Simulation summary

InAgTeSe [P21] by r2SCAN+rVV10 (remark: doubtful: it includes the strain energy of another functional's geometry) => mixing enthalpy with respect to P21 AgInTe2 and P21 AgInSe2 9.980 meV/atom